DFT results

crystal; space group; system; theory; remark; result
perovskite Ti3AlN; -; -3% isotropic strain within the (111) plane; r2SCAN; -; "strain-induced change in total energy 17.30 meV/atom; average in-plane normal stress (+ tensile, − compressive) -7.067 GPa"
rhombohedral ScCuO2; -; +1.5% isotropic strain within the (11-20) plane; PET-MAD-S 1.6 (machine-learned potential); -; "strain-induced change in total energy 6.139 meV/atom; average in-plane normal stress (+ tensile, − compressive) 5.014 GPa"
monoclinic ordered Ga0.25Al0.75As0.5P0.5; Pm; [010] axis strained uniaxially by -3%; r2SCAN; -; "strain-induced change in total energy 8.269 meV/atom; uniaxial tensile stress (negative in compression) -4.147 GPa"
PdN2F14; I4/m; +3% biaxial strain in the (001) plane; r2SCAN+D3(BJ); -; "strain-induced change in total energy 0.723 meV/atom; average in-plane normal stress (+ tensile, − compressive) 0.679 GPa"
monoclinic ScNb2O6; P21; [100] axis strained uniaxially by -1%; PET-OMat-S (machine-learned potential); -; "strain-induced change in total energy 0.513 meV/atom; uniaxial tensile stress (negative in compression) -1.338 GPa"
L1₁-ordered PtCu; -; [11-20] axis strained uniaxially by -1.5%; MACE-MPA-0 (machine-learned potential); -; "strain-induced change in total energy 2.376 meV/atom; uniaxial tensile stress (negative in compression) -3.750 GPa"
hcp Ru; -; [1-100]–[0001] shear strain: +3.38%; PET-OMAD-S (machine-learned potential); -; "strain-induced change in total energy 8.367 meV/atom; shear component of the stress tensor 5.878 GPa"
trigonal In6P4AsSb; P3m1; -3% isotropic strain within the (0001) plane; rMS-RPBEl; -; "strain-induced change in total energy 20.03 meV/atom; average in-plane normal stress (+ tensile, − compressive) -3.864 GPa"
rhombohedral As2S2Se; R3m; +0.5% isotropic strain within the (0001) plane; rev-vdW-DF2; -; "strain-induced change in total energy 0.412 meV/atom; average in-plane normal stress (+ tensile, − compressive) 0.650 GPa"
HfTiO4; P-421m; +1.6% biaxial strain in the (001) plane, other dimensions held; PBEsol; -; "strain-induced change in total energy 7.424 meV/atom; average in-plane normal stress (+ tensile, − compressive) 6.709 GPa"
tetragonal MnCoCdSi; P4mm; +3.6% isotropic strain within the (100) plane; PET-OMat-S (machine-learned potential); -; "strain-induced change in total energy 22.52 meV/atom; average in-plane normal stress (+ tensile, − compressive) 6.892 GPa"
monoclinic Pb3CdSeTe3; Cm; +3% isotropic strain within the (001) plane; r2SCAN; -; "strain-induced change in total energy 11.76 meV/atom; average in-plane normal stress (+ tensile, − compressive) 0.806 GPa"
hexagonal La2O3; P-3m1; [11-20] axis strained uniaxially by -2%; LAK; -; "strain-induced change in total energy 1.890 meV/atom; uniaxial tensile stress (negative in compression) -1.638 GPa"
monoclinic Ga2Si2O7; C2/m; [001] axis strained uniaxially by -2.4%; PET-OMat-S (machine-learned potential); -; "strain-induced change in total energy 4.375 meV/atom; uniaxial tensile stress (negative in compression) -5.251 GPa"
tetragonal La2AsPO8; I-4; +2% uniaxial deformation along [100], cell otherwise fixed; PET-OMAD-S (machine-learned potential); doubtful: the cells may differ in a second way, such as a distortion that only some of them made, so their differences needn't come from the stated change; "strain-induced change in total energy -0.507 meV/atom; uniaxial tensile stress (negative in compression) 2.812 GPa"
monoclinic H4FeO2Cl2; C2/m; [001] axis strained uniaxially by +1.5%; vdW-DF-cx; doubtful; strain-induced change in total energy 0.339 meV/atom
rhombohedral Lu6MoO12; R-3; -1% uniaxial strain along [0001]; PET-OMat-S+D3(BJ) (machine-learned potential); -; "strain-induced change in total energy 0.913 meV/atom; uniaxial tensile stress (negative in compression) -2.410 GPa"
monoclinic GaNbO4; C2/m; +4.5% isotropic strain within the (001) plane; MACE-MPA-0 (machine-learned potential); -; "strain-induced change in total energy 40.51 meV/atom; average in-plane normal stress (+ tensile, − compressive) 9.614 GPa"
tetragonal AgPtCuAl5; P4mm; [001] axis strained uniaxially by -1.5%; SevenNet-l3i5 (machine-learned potential); -; "strain-induced change in total energy 0.673 meV/atom; uniaxial tensile stress (negative in compression) -0.929 GPa"
tetragonal U3Si; -; +2.4% isotropic strain within the (100) plane; HSE06; -; "strain-induced change in total energy 22.50 meV/atom; average in-plane normal stress (+ tensile, − compressive) 7.617 GPa"
orthorhombic LaRuC2; Cmcm; [001]–[100] shear strain: +3%; MACE-MPA-0 (machine-learned potential); -; "strain-induced change in total energy 3.906 meV/atom; shear component of the stress tensor 2.858 GPa"
monoclinic In5P2Bi2Sb; C2; -1.5% isotropic strain within the (001) plane; SG4; -; "strain-induced change in total energy 3.336 meV/atom; average in-plane normal stress (+ tensile, − compressive) -1.140 GPa"
fergusonite YNbO4; -; [100]–[010] shear strain: +2.25%; PET-MAD-S 1.6 (machine-learned potential); -; "strain-induced change in total energy 1.125 meV/atom; shear component of the stress tensor 1.271 GPa"
tetragonal V2Pd3; I4/mmm; [110] axis strained uniaxially by -3%; PET-MAD-S 1.6 (machine-learned potential); -; "strain-induced change in total energy 5.750 meV/atom; uniaxial tensile stress (negative in compression) -4.149 GPa"
orthorhombic BiNbO4; Cmc21; [100] axis strained uniaxially by +2%; PET-OMat-S (machine-learned potential); -; "strain-induced change in total energy 4.123 meV/atom; uniaxial tensile stress (negative in compression) 4.607 GPa"
Mg2GeSiO6; Cc; +2.4% uniaxial strain along [001], other dimensions held; PBEsol; -; "strain-induced change in total energy 4.075 meV/atom; uniaxial tensile stress (negative in compression) 5.495 GPa"
orthorhombic LaPdZn; Pnma; [001] axis strained uniaxially by +2%; SevenNet-l3i5 (machine-learned potential); doubtful: it relaxed to a cell whose proportions differ from the given one's by over 8%; "strain-induced change in total energy 0.766 meV/atom; uniaxial tensile stress (negative in compression) 0.567 GPa"
trigonal TiNb3CN3; P3m1; [11-20] axis strained uniaxially by -3.6%; PET-MAD-S 1.6 (machine-learned potential); -; "strain-induced change in total energy 11.35 meV/atom; uniaxial tensile stress (negative in compression) -9.543 GPa"
tetragonal IrCoAl2; P4/mmm; +3% equibiaxial strain in (001), other strain components zero; PET-OMat-S (machine-learned potential); -; "strain-induced change in total energy 30.06 meV/atom; average in-plane normal stress (+ tensile, − compressive) 11.76 GPa"
In4Al3Sb2As5; R3m; -2.4% biaxial strain in the (10-10) plane; PET-OMat-S (machine-learned potential); -; "strain-induced change in total energy 10.46 meV/atom; average in-plane normal stress (+ tensile, − compressive) -2.429 GPa"
tetragonal Ir5Ni3; I-4m2; -2.4% isotropic strain within the (001) plane; CHGNet 0.3.0 (machine-learned potential); -; "strain-induced change in total energy 11.80 meV/atom; average in-plane normal stress (+ tensile, − compressive) -6.798 GPa"
Ti3HfC4; Cmmm; -3% biaxial strain in the (001) plane, other dimensions held; r2SCAN; doubtful; strain-induced change in total energy 41.79 meV/atom